First-principles data

AM05 run on alpha-Li2IrO3, Ir-site Bi, substitution level 1/6 (remark: doubtful: it includes the strain energy of another functional's geometry) finished: substitutional energy = -0.5 eV
r2SCAN meta-GGA run on magnesium manganese phosphide (MgMnP) (P4/nmm, #129), Pb_Mg center, on 1 of 8 sublattice sites finished: substitutional energy = 2.1 eV
DFT (PBEsol) run on yttrium scandium indium nitride (YSc5InN7) (R3m, #160), Mn_Sc center (site 2 of 5), on 1 of 15 sublattice sites (remark: doubtful) finished: substitutional energy = 4.1 eV
r2SCAN meta-GGA run on BaScTe3 (P-1), Lu substituting for Sc, 1 in 6 (remark: doubtful: it includes the strain energy of another functional's geometry) finished: substitutional energy = -0.3 eV
r2SCAN meta-GGA run on scandium telluride (ScTe2) (C2/m, #12), In_Sc center, on 1 of 10 sublattice sites (remark: doubtful: the cells may differ in a second way, such as a distortion that only some of them made, so their differences needn't come from the stated change) finished: substitutional energy = 3.1 eV
r2SCAN meta-GGA run on tantalum molybdenum carbide (Ta6MoC7) (C2/m, #12), Sc_Ta center (site 1 of 3), on 1 of 18 sublattice sites finished: substitutional energy = -1.1 eV
r2SCAN meta-GGA run on tantalum sulfide (TaS2) (R-3m, #166), Br_S center (site 2 of 2), on 1 of 16 sublattice sites (remark: doubtful: it includes the strain energy of another functional's geometry) finished: substitutional energy = 0.2 eV
PET-MAD-S 1.6 (machine-learned potential) run on intermetallic HfRhAl (Pnma, #62), Sn_Al center, on 1 of 8 sublattice sites finished: substitutional energy = 0.7 eV
vdW-DF2 run on Fe5Al6 (C2/m), Cr substituting for Fe (8-fold site), 1 in 15 finished: substitutional energy = 1.1 eV
DFT (PBEsol) run on tantalum tungsten titanium carbide (Ta4WTiC6) (P3m1, #156), Hf_Ta center (site 2 of 4), on 1 of 16 sublattice sites finished: substitutional energy = -0.6 eV
DFT (PBEsol) run on intermetallic Fr3Bi (Fm-3m, #225), Sn_Bi center, on 1 of 8 sublattice sites finished: substitutional energy = 1.4 eV
PET-MAD-S 1.6 (machine-learned potential) run on niobium molybdenum aluminum carbide (NbMo3Al2C2) (P3m1, #156), Si_Al center (next to 6 Al, 3 Mo and 3 Nb), on 1 of 8 sublattice sites finished: substitutional energy = 0.2 eV
HSE06 hybrid DFT run on SnGe7Se3Te5 (Pm, #6), S_Te center (site 2 of 5), on 1 of 10 sublattice sites (remark: doubtful: it includes the strain energy of another functional's geometry) finished: substitutional energy = -0.2 eV
DFT (PBEsol) run on Ti3GeN2 (P63/mmc, #194), S_N center, on 1 of 16 sublattice sites finished: substitutional energy = 2.6 eV
DFT (PBEsol) run on ScNi2Zn10 (P-1), Ag substituting for Ni, 1 in 4 finished: substitutional energy = 0.8 eV
r2SCAN+D3(BJ) run on potassium mercury tin selenide (K2HgSnSe4) (I-42m, #121), Bi_Hg center, on 1 of 4 sublattice sites finished: substitutional energy = 1.0 eV